Calculated properties

According to HSE06 hybrid DFT, hexagonal MgCuGa intermetallic (space group P-62m, no. 189) has an energy of formation of -0.16 eV per atom.
At the WC level, triclinic V4AlZn5 intermetallic (space group P1, no. 1) (remark: doubtful: it includes the strain energy of another functional's geometry) shows an energy of formation of -0.02 eV per atom.
According to r2SCAN meta-GGA, SrBa2Zn2Ga2 (space group R-3m) has an energy of formation of -0.37 eV per atom.
According to optB88-vdW, orthorhombic titanium niobium antimonide (Ti2NbSb) (space group Ama2, no. 40) (remark: doubtful: it includes the strain energy of another functional's geometry) has an energy of formation of -0.32 eV per atom.
According to PET-OMAD-S (machine-learned potential), rhombohedral Ca2BN2Br (space group R-3m, no. 166) has an energy of formation of -1.52 eV per atom.
At the optPBE-vdW level, tetragonal strontium silver gold germanide (SrAgAuGe2) (space group I-4m2, no. 119) shows an energy of formation of -0.43 eV per atom.
At the MACE-MPA-0+D3(BJ) (machine-learned potential) level, In5SnBi2SbTe (space group P1) shows an energy of formation of 0.00 eV per atom.
According to r2SCAN meta-GGA, MgY3O (space group Pmmm) has an energy of formation of -1.25 eV per atom.